B2 OsTi by PBEsol -> bulk modulus 270 GPa
RuO2 in P42/mnm, at 1.5 GPa by PBEsol -> resistivity at 300 K 39.0 μΩ cm [lab value: RuO2 (P42/mnm) at ambient pressure: resistivity 40 μΩ cm (298 K)]
AgAl3 in I4/mmm by PET-OMAD-S (machine-learned potential) -> bulk modulus 84 GPa
rhombohedral B2AsSb in R3m, +1.5% [0001] uniaxial strain by mBJ -> calculated band gap 1.05 eV